Computed values

HSE06 ΔSCF on r2SCAN geometries gives amorphous gallium zinc oxide with an atomic Ga:Zn ratio of 5:1 (undefected) (remark: such values missed their lab check; a learned potential made the glass) a change in the mean binding-energy difference O 1s less Zn 2p (relative to crystalline ZnO, highest of 8 quenched samples) of 0.17 eV and a scatter (1σ) of the change in the mean binding-energy difference O 1s less Zn 2p (over 8 quenched samples) of 0.1 eV.